Calculated properties

Co1 Pt7 (#225)
functional: MEAM (force field)
mixing enthalpy (reference states: Co and Pt, both in space group Fm-3m): -71.04 meV per atom
ν_VRH: 0.380
longitudinal acoustic velocity (polycrystalline average): 4.244 km/s
shear sound speed (polycrystalline): 1.865 km/s
Debye temperature derived from elastic moduli: 255.8 K

Co7 Pt1 (#225)
functional: PET-OMat-S (machine-learned potential)
mixing enthalpy (reference states: Co and Pt, both in space group Fm-3m): -19.36 meV per atom
ν_VRH: 0.270
longitudinal acoustic velocity (polycrystalline average): 5.244 km/s
shear sound speed (polycrystalline): 2.944 km/s
Debye temperature derived from elastic moduli: 430.7 K